| Formula | Symmetry | Functional | Computed band gap [eV] |
|---|---|---|---|
| BZT (barium zinc tantalate) | - | DD-r²SCANH with spin-orbit coupling | 5.77 |
| CaSi2B2O8 | Pnma | an optimally tuned hybrid | 9.68 |